First-principles data

When ZnCoFeCr (space group F-43m) is calculated with DFT-PBEsol, the formation energy is 0.26 eV per atom.